Computed values

At the PBEsol level, a neutral vacant carbon site (site 4 of 6) in PbSi2C3 (No. 156) (36-atom cell, from the pure elements) shows a formation energy of 3.5 eV.
According to r2SCAN, a neutral vacant silver site in AgGaBr2I2 (No. 1) (30-atom cell, from the pure elements) has a formation energy of 1.5 eV.
At the PET-OMat-S (machine-learned potential) level, a neutral Sc-on-Cu antisite in ScCuZnAl (F-43m) (32-atom cell, from the pure elements) shows a formation energy of 1.6 eV.
According to MACE-MPA-0 (machine-learned potential), neutral antisite germanium on the gold sublattice (next to 1 Au and 2 Ge) in barium gold germanide Ba2Au3Ge (No. 25) (24-atom cell, from the pure elements) has a formation energy of 0.4 eV.
According to HSE06, neutral antisite ruthenium on the platinum sublattice in calcium ruthenium platinum silicide CaRuPtSi2 (No. 119) (25-atom cell, from the pure elements) (remark: doubtful: it includes the strain energy of another functional's geometry) has a formation energy of 0.6 eV.
According to r2SCAN+SOC, neutral interstitial lanthanum in La4BiAsSe2 (No. 10) (32-atom cell, from the pure elements) (remark: doubtful: it includes the strain energy of another functional's geometry) has a formation energy of 3.5 eV.
At the r2SCAN level, neutral antisite silicon on the germanium sublattice in Co2Ni2GeSi3 (No. 6) (32-atom cell, from the pure elements) shows a formation energy of -0.6 eV.
According to PBEsol, a neutral Y vacancy (next to 4 Ge and 8 Zn) in Y2Zn3Ge (Fmmm) (36-atom cell, from the pure elements) has a formation energy of 3.3 eV.